Computed values

Calculations on Si2H6* → SiH3SiH2* + H* on Co-precovered, Si-terminated CoSi2(111) (5.4 Co/nm²) (1.12 nm² surface supercell) with r2SCAN+rVV10//rev-vdW-DF2 (remark: the same calculation in rev-vdW-DF2 missed its lab check on clean surfaces' barriers; may include the slab's own magnetism; no saddle was found on the path; a reactant or product has no intact minimum) yield a maximum energy along the proposed path relative to the separately adsorbed products of 0.97 eV and an E_max of the proposed path vs. gas-phase reactant of -2.69 eV.
Calculations on the reaction O2* → 2 O* on Rh(211) precovered with 7.5 O per nm² (1.07 nm² cell) with r2SCAN+rVV10//rev-vdW-DF2 (remark: the same calculation in rev-vdW-DF2 missed its lab check on clean surfaces' barriers; the layer rearranges into a higher form than its reference, and a lower one may exist; no saddle, as the path falls straight to the products; the slab's lower magnetic state isn't used; the top lies below the separated reactants or products) yield a maximum energy along the proposed path relative to the separately adsorbed products of 1.52 eV.
Calculations on H2O2* dissociation to 2 OH* on Mo(110) pre-covered with 10.7 O atoms/nm² (1.12 nm² surface supercell) with r2SCAN+rVV10//rev-vdW-DF2 (remark: the same calculation in rev-vdW-DF2 missed its lab check on clean surfaces' barriers; the layer has a lower arrangement that the search missed; no saddle, as the path falls straight to the products; the top lies below the separated reactants or products) yield a maximum energy along the proposed path relative to the separately adsorbed products of 5.51 eV.
Calculations on the formation of N2* and O* from N2O* on the Ir(111) slab with EtCp preadsorbed at a surface density of 1.9 nm⁻² (1.61 nm² surface supercell) with RPBE//rev-vdW-DF2 (remark: no saddle was found on the path) yield a maximum energy along the proposed path relative to the separately adsorbed products of 1.90 eV and an E_max of the proposed path vs. gas-phase reactant of 0.33 eV.
With rev-vdW-DF2, we obtain for the reaction Si2H6* → 2 SiH3* on Si-terminated TaSi2(10-12) precovered with 6.5 I per nm² (1.53 nm² cell) (remark: this method missed its lab check on clean surfaces' barriers; the surface itself rearranges; the layer rearranges into a higher form than its reference, and a lower one may exist; an adsorbed state may be short-lived; the search may have missed a lower arrangement of the layer; no saddle, and the path may rise further) a maximum energy along the proposed path relative to the separately adsorbed products of 0.33 eV.